Simulation summary

According to a mean-field microkinetic model on rev-vdW-DF2 (worse than guessing on published processes), thermal ALD of Ir on Ir(111) from Ir(cod)Cp, then chd (doses: 10 Pa for 2 s then 100 Pa for 10 s, with 5 s purges, chd: 1,3-cyclohexadiene, cod: 1,5-cyclooctadiene) (remark: this model missed its lab check; the model has no sink for the precursor's carbon, so any that stays limits growth; no growth of Ir, with solid C favoured; that may be false, as this functional puts deposition too far uphill) has a net number of Ir atoms deposited per unit area per cycle at 300 °C of 0.00 atoms/nm² and a net number of Ir atoms deposited per unit area per cycle at 400 °C of 0.00 atoms/nm².
According to DFT-r2SCAN, Ba2NaO in #67 (r2SCAN structure, axes a < c < b) (remark: without dispersion, so weakly bound layers or chains may lie too far apart) has a ballistic conductance per unit area across the (111) plane of 0.189 ×10¹⁵ S/m².
According to r²SCAN+rVV10//rev-vdW-DF2, the bond-breaking step that turns adsorbed CoHCl into adsorbed CoCl plus hydrogen adatom on Al/Co-terminated CoAl(110) (remark: the same calculation in rev-vdW-DF2 missed its lab check; the energy of spin polarization is rev-vdW-DF2's; the program warned about an electronic state; may be too high, as its change with spin is borrowed; the slab's lower magnetic state isn't used) has an activation energy from the adsorbed reactant of 0.05 eV.
At the DFT-r2SCAN level, interstitial N in α-AlF3 in R-3c (remark: the spin is unsure; a lower state may be missing; the guest may have taken a host atom's site) shows a number of unpaired electrons (q = +3) of 0.0 and a number of unpaired electrons (q = -3) of 0.0.